Computed values

Calculations on Pt$_2$Sn in No. 123 with r2SCAN+rVV10 yield a net moment of 0.0 μB per atom.
Calculations on Hg$_7$SnAs$_4$I$_6$ in No. 198 with r2SCAN+rVV10 yield a net moment of 0.0 μB per atom.
Calculations on CaThGe$_3$O$_9$ in No. 148 with DFT (r2SCAN) yield a net moment of 0.0 μB per atom.
Calculations on Ti$_4$Pd$_{20}$AgAu$_{11}$In$_4$ in No. 123 with DFT (r2SCAN) (remark: the magnetic order is undecided) yield a net moment of 0.0 μB per atom.
With DFT (r2SCAN), we obtain for Zr$_3$GaBiN$_2$ in No. 11 a net moment of 0.0 μB per atom.
Calculations on Si(HPO$_4$)$_2$ in No. 1 with r2SCAN+rVV10 yield a net moment of 0.0 μB per atom.
With DFT (r2SCAN), we obtain for BiCoTeO$_6$ in No. 163 a net moment of 0.0 μB per atom.
Calculations on CuHg2InSe4 in Cm with r2SCAN+rVV10 yield a net moment of 0.0 μB per atom.
Calculations on SrIrO4 in I41/a with DFT (r2SCAN) yield a net moment of 0.0 μB per atom.
Calculations on Sc$_2$HfPb$_2$N$_2$ in No. 164 with DFT (r2SCAN) (remark: the magnetic order is undecided) yield a net moment of 0.0 μB per atom.
Calculations on KNa$_3$Ga$_4$Te$_8$ in No. 5 with r2SCAN+rVV10 yield a net moment of 0.0 μB per atom.
Calculations on Al2SnTe4 in I422 with r2SCAN+rVV10 yield a net moment of 0.0 μB per atom.
With r2SCAN+U, we obtain for Zn$_5$Ni$_{24}$VO$_{30}$ in No. 12 a net moment of 0.1 μB per atom.
Calculations on Mg$_3$Ag$_5$ in No. 115 with DFT (r2SCAN) yield a net moment of 0.0 μB per atom.
Calculations on Cd2Sn3O8 in P4332 with hybrid DFT (HSE06) yield a net moment of 0.0 μB per atom.
Calculations on Ba$_{24}$ThZr$_2$RuO$_{32}$ in No. 123 with r2SCANh (remark: the magnetic order is undecided) yield a net moment of 0.1 μB per atom.